DFT results

Task: estimate the r2SCAN meta-GGA result for an In atom (bonded to 6 O; 2.55 Å from the defect) at interstitial H (charge -1; as a hydroxyl; nearest metals In at 2.5 Å, In at 2.5 Å, In at 2.8 Å, Zn at 2.8 Å and In at 3.0 Å) in amorphous InGaZnO4 cooled from the melt at 270 K/ps (remark: such values missed their lab check, which had only other elements; a learned potential made the glass; metals trap two of the electrons, and in HSE06 such forms are almost never as stable as charge +1).
Answer: indium-115 quadrupolar coupling C_Q -183 MHz and asymmetry ηQ of the quadrupole coupling tensor 0.15